DFT results

[PBEsol] Sr2HfTiO6 in Pmm2: mean electron effective mass = 1.51 m_e
[PBEsol] Al2CH2 in No. 119: mean electron effective mass = 0.46 m_e
[revPBE] CdS in P63mc: mean electron effective mass = 0.13 m_e; vs measured: CdS (wurtzite, P63mc): electron mass = 0.205 m_e (single crystal, exciton magneto-absorption)
[PBEsol] yttrium scandium indium nitride (Y6ScInN8) in No. 12, under biaxial strain of -1% in the (001) plane: mean electron effective mass = 0.24 m_e
[PBEsol] brookite (titanium dioxide): mean electron effective mass = 1.41 m_e; vs measured: TiO2 (anatase, I41/amd): electron mass = 1 m_e (smallest effective mass, slightly oxygen-deficient)
[r2SCAN] rock salt potassium bromide: mean electron effective mass = 0.39 m_e; vs measured: electron mass = 0.7 m_e (polaron mass, low temperature, cyclotron resonance)
[revTPSS] ordered Na0.25Li1.75O in No. 8, under biaxial strain of +1% in the (010) plane, other dimensions fixed: mean electron effective mass = 0.60 m_e
[PBE] LuScSi2O7 in No. 5, under biaxial strain of +1.6% in the (010) plane, other dimensions fixed: mean electron effective mass = 2.59 m_e
[LDA] ordered W0.25Mo0.75O3, atomically thin sheet, strained +2% along both in-plane axes: mean electron effective mass = 0.75 m_e
[PBE] PbBrI, sheet: mean electron effective mass = 0.30 m_e
[LDA] tin zirconium titanium oxide (Sn2ZrTiO6) in No. 25 (remark: doubtful): mean electron effective mass = 1.03 m_e
[r2SCAN+D3(BJ)] ordered AlP0.5As0.5 in No. 160: mean electron effective mass = 0.32 m_e
[LDA] CdMnSe2 in Pm, +2% biaxial strain in the (100) plane: mean electron effective mass = 0.13 m_e
[PBEsol] Mg4HgO5 in R-3m: mean electron effective mass = 0.36 m_e
[PBE+D3] B2PN in P-4m2, -2.4% biaxial strain in the (001) plane, other dimensions held: mean electron effective mass = 0.26 m_e
[TASK] zinc metastannate (ZnSnO3) in No. 161, under biaxial strain of -3.6% in the (0001) plane: mean electron effective mass = 0.26 m_e
[PBEsol+D3] potassium gallium selenide (KGaSe2) in No. 122: mean electron effective mass = 0.26 m_e
[PBE] CdHgPCl in No. 25, under biaxial strain of +2.4% in the (010) plane: mean electron effective mass = 0.19 m_e
[PBEsol] Al5P2As3 in R3m: mean electron effective mass = 0.32 m_e
[PBEsol] cubic calcium zirconate, at 3 gigapascals: mean electron effective mass = 0.50 m_e
[PBE+D3] Al4P2AsSb in Cm, -3% uniaxial strain along [010]: mean electron effective mass = 0.34 m_e
[GFN1-xTB (tight binding)] TiSi4C5 in R3m, at 2 GPa: mean electron effective mass = 2.21 m_e
[PBEsol] Ge7SeTe6 in No. 146 (remark: doubtful: the gap is so narrow that the bands may be inverted): mean electron effective mass = 0.13 m_e
[PBE] lead titanate (PbTiO3) in No. 221, using the PbHfO3 cell parameters (remark: doubtful): mean electron effective mass = 0.78 m_e
[GFN1-xTB (tight binding)] WMoS4, sheet, -0.75% uniaxial strain along a shortest lattice vector: mean electron effective mass = 0.50 m_e
[rev-vdW-DF2] ordered PbSe0.75Te0.25 in No. 99 (remark: doubtful: the gap is so narrow that the bands may be inverted): mean electron effective mass = 0.22 m_e
[PBEsol] HfO2 in P42/nmc: mean electron effective mass = 0.85 m_e
[PBE] alpha-vanadium pentoxide, under biaxial strain of +3% in the (100) plane, other dimensions fixed: mean electron effective mass = 3.39 m_e
[r2SCAN] HfSiC2 in P63mc: mean electron effective mass = 0.56 m_e
[GLLB-SC] anti-K2NiF4-type Ba4As2O: mean electron effective mass = 0.31 m_e
[PBE] In4Al3P3As4 in No. 160, under biaxial strain of +0.5% in the (0001) plane (remark: doubtful: the gap is so narrow that the bands may be inverted): mean electron effective mass = 0.04 m_e
[r2SCAN] cadmium tin sulfide (CdSn5S6) in No. 6, under biaxial strain of +1.5% in the (010) plane, other dimensions fixed: mean electron effective mass = 0.33 m_e